crystal; space group; case; theory; remark; surface energy [J/m2]
HfRuGa(10-10); P-62m, No. 189; slab thickness = 12.1 Å; SevenNet-l3i5 (machine-learned potential); -; 1.45
SrCa4S5(010); C2/m, No. 12; slab thickness = 8.1 Å; r2SCAN+D3(BJ); -; 1.13
CdSnS2(11-20); P63mc, No. 186; slab thickness = 4.0 Å; HISS; doubtful: it includes the strain energy of another functional's geometry; 0.18
RbTiSe2(001); C2/c, No. 15; slab thickness = 5.5 Å; r²SCAN; -; 0.64